Simulation summary

| formula | space group | system | lab value | theory | remark | result |
|---|---|---|---|---|---|---|
| rhombohedral Cs₃K₃S₂Se₃Te | No. 146 | - | - | hybrid DFT (HSE06) | - | effective mass of electrons 0.43 mₑ |
| orthorhombic strontium hafnate | No. 46 | - | SrHfO3 (Pnma): formation enthalpy = -426.26 kcal/mol (298 K) | SevenNet-l3i5 (machine-learned potential) | - | enthalpy of formation -3.25 eV/atom |
| monoclinic Ag₄AlGaY₆ | No. 12 | - | - | DFT-PBEsol | - | bulk elastic modulus 74 GPa |
| tetragonal In₅Ti₂Zr(100) surface | No. 139 | film 8.5 angstroms in thickness | - | HSEsol | doubtful: it includes the strain energy of another functional's geometry | surface energy γ 1.47 J/m2 |
| tetragonal NiO₄Ta | No. 109 | neutral interstitial H atom, supercell size: 36 atoms | - | hybrid DFT (HSE06) | doubtful: the run may have ended in a false, metastable or unconverged electronic or spin state | computed E_LUMO − E_HOMO 0.000 eV |
| trigonal AlAs₂Ga₂N | No. 156 | C on the N site (next to 1 Al), 12.5% C-doped | - | hybrid DFT (HSE06) | - | density of states N(E) averaged over approximately E_F ± 0.4 eV 0.078 states/eV per atom |
| monoclinic Ga₂La₂Zn | No. 12 | neutral Ga self-interstitial, 30 atoms per supercell, pure elements as reference | - | DFT-PBEsol | - | formation energy E_f 0.39 eV |
| In5NP4 | R3m | (11-20) surface, 8.1 Å film | - | HISS | - | computed E_g 1.86 eV |